Calculated properties

We ran r2SCAN on an O atom (bonded to 3 In and 1 Zn; 3.40 Å from the defect) at interstitial H (charge -1; as a hydroxyl; nearest metals Zn at 2.3 Å, In at 2.5 Å, In at 2.6 Å, In at 3.0 Å and Ga at 3.5 Å) in low-density amorphous InGaZnO4 (5.53 g/cm³) (remark: such values missed their lab check; a learned potential made the glass; metals trap two of the electrons, and in HSE06 such forms are almost never as stable as charge +1; includes a lasting rearrangement of the glass) and found that its ¹⁷O C_Q is -2.43 MHz and its electric field gradient asymmetry parameter is 0.54.